Simulation summary

Ni₄In [I4/m, no. 87]; DFT-r2SCAN; elastic constant (C11) 240 GPa; elastic constant (C12) 118 GPa; elastic constant (C13) 147 GPa; elastic constant (C33) 226 GPa; elastic constant (C44) 91.9 GPa; elastic constant (C66) 55.1 GPa
Co₂Ni₅ [C2/c, no. 15]; DFT-r2SCAN; elastic constant (C11) 322 GPa; elastic constant (C12) 146 GPa; elastic constant (C13) 200 GPa; elastic constant (C22) 365 GPa; elastic constant (C23) 145 GPa; elastic constant (C33) 324 GPa